Al2GaLuO6 (R3), Cd-on-Ga substitution (Cd(Ga)), 1 out of 4
functional: DFT (PBE)
a-axis length: 5.093 Å
cell parameter along the c axis: 14.03 Å
⟨d_NN⟩ (dopant site, 6-fold coordination): 2.280 Å
volumetric strain based on volume per atom: 2.923 %

BiSbSe3 (Pnma), (100) facet, t_film = 11.6 Å
functional: HSE06@PBE
E_vac − E_CBM: 4.08 eV